- Ba2PdZn6 [P-3m1]: r2SCAN magnitude of C<sub>Q</sub>(Pd) 14.1 MHz, max. NQR freq. (Pd) 4.22 MHz, V<sub>zz</sub>(Zn) -4.27 ×10²¹ V/m², asymmetry parameter of the electric field gradient at Zn 0.11, magnitude of C<sub>Q</sub>(Zn) 12.6 MHz, max. NQR freq. (Zn) 3.77 MHz
- Au<sub>5</sub>Cu<sub>4</sub>Mn [P4/mmm]: r2SCAN bare Drude plasma energy 7.83 eV, smallest principal Drude plasma energy ħω_p 7.74 eV, −ε<sub>1</sub>/ε<sub>2</sub> at 633 nm 1.4, percentage of solar radiation absorbed by an opaque slab 22 %, daylight transmittance of a 10 nm film 40 %, width of the energy range where the principal components of Re ε differ in sign 0.00 eV
- hcp cadmium metal: r2SCAN ε″ (interband, 3 eV) 5.7, ε″ (interband, 5 eV) 0.85
- F<sub>2</sub>La<sub>3</sub>NbO<sub>4</sub>Se<sub>2</sub> [Pnma]: r2SCAN V<sub>zz</sub>(Nb) -13.7 ×10²¹ V/m², asymmetry parameter of the electric field gradient at Nb 0.23, magnitude of C<sub>Q</sub>(Nb) 106 MHz, max. NQR freq. (Nb) 17.6 MHz
- V3CrMn4 [P4/mmm]: r2SCAN (remark: may be wrong, to judge by measurements) Curie temperature 2870 K
- α-barium borate: r2SCAN incompressibility 46 GPa; vs measured: BaB2O4 (β, R3): bulk modulus 60.6 GPa
- AlGeMo<sub>6</sub> [Pm-3]: r2SCAN germanium 4p occupation number per atom 2.8, DOS-weighted average of E − E<sub>F</sub> over occupied Ge 4p states -4.33 eV
- Au<sub>2</sub>MgPd [I-4m2]: r2SCAN average volume per atom 16.5 Å3/atom
- C<sub>24</sub>H<sub>28</sub>N<sub>4</sub>O<sub>4</sub> [P-1]: r2SCAN+rVV10 formation enthalpy -0.06 eV atom⁻¹
- AsCa<sub>2</sub>Pd<sub>6</sub> [C2/m]: r2SCAN average volume per atom 18.0 Å3/atom
- C<sub>15</sub>H<sub>13</sub>FN<sub>2</sub>O [C2]: r2SCAN+rVV10 H–N nearest-neighbor distance 1.01 Å, C–H nearest-neighbor distance 1.08 Å, C–O nearest-neighbor distance 1.24 Å, C–N nearest-neighbor distance 1.28 Å, C–F nearest-neighbor distance 1.35 Å, C–C nearest-neighbor distance 1.38 Å
- SrCaAu2In4 [Amm2]: r2SCAN ε″ (interband, 0.5 eV) 36, ε″ (interband, 0.75 eV) 41, ε″ (interband, 1 eV) 34, ε″ (interband, 1.25 eV) 28, ε″ (interband, 1.5 eV) 25, ε″ (interband, 2 eV) 20
- Ba4Bi3O10 [I4/mmm]: r2SCAN barium 5p occupation number per atom 5.9, DOS-weighted average of E − E<sub>F</sub> over occupied Ba 5p states -12.87 eV, bismuth 6s occupation number per atom 1.4, DOS-weighted average of E − E<sub>F</sub> over occupied Bi 6s states -9.07 eV, bismuth 6p occupation number per atom 1.2, DOS-weighted average of E − E<sub>F</sub> over occupied Bi 6p states -5.27 eV
- Ag<sub>3</sub>FO [C2/m]: r2SCAN interband absorption edge 0.54 eV, percentage of solar radiation absorbed by an opaque slab 73 %, daylight transmittance of a 10 nm film 60 %, width of the energy range where the principal components of Re ε differ in sign 0.00 eV, average interband ε₂ between 800 and 2500 nm 2.4
- As<sub>2</sub>Mg<sub>2</sub>Pu [P-3m1]: r2SCAN formation enthalpy -1.00 eV atom⁻¹
- F<sub>5</sub>FrNiPd [Imma]: r2SCAN+U shifted to the HSE06 gap static refractive index n(0) 1.66, clamped-ion dielectric permittivity ε(∞) 2.74, index of refraction at 589 nm 1.68, static electronic birefringence 0.048, double refraction for 589 nm light 0.056, ν<sub>d</sub> 37
- CuIrPdTi [F-43m]: r2SCAN average partial charge on titanium by Bader partitioning 1.60 e, average partial charge on iridium by Bader partitioning -1.15 e, average partial charge on palladium by Bader partitioning -0.57 e, average partial charge on copper by Bader partitioning 0.13 e
- La3Co2 [R-3c]: r2SCAN product of resistivity and electron mean free path along the least favourable axis 30.2 ×10⁻¹⁶ Ω m²
- C6H20CuNiO16 [P-1]: r2SCAN+U+rVV10 electron effective mass m* 45.00 m_e
- Li<sub>4</sub>O<sub>6</sub>RuZr [C2]: r2SCAN average volume per atom 9.6 Å3/atom
- B<sub>2</sub>Mn<sub>4</sub>O<sub>25</sub>S<sub>6</sub> [P-3]: r2SCAN+U effective mass of electrons in the (001) plane 31 m_e
- bikitaite (Li<sub>2</sub>Al<sub>2</sub>Si<sub>4</sub>O<sub>11</sub>(OH)<sub>2</sub>·H<sub>2</sub>O) [P1]: r2SCAN oxygen 2p occupation number per atom 5.2, occupied O 2p band center relative to the valence band maximum -3.21 eV
- ordered In<sub>0.75</sub>Ga<sub>0.25</sub> [Imm2]: r2SCAN gallium 4p occupation number per atom 1.8, DOS-weighted average of E − E<sub>F</sub> over occupied Ga 4p states -3.60 eV
- CaCl<sub>8</sub>Na<sub>3</sub>Tl<sub>3</sub> [R-3m]: r2SCAN+rVV10 effective mass of electrons in the (001) plane 0.58 m_e, m<sub>e</sub>*[001] 0.71 m_e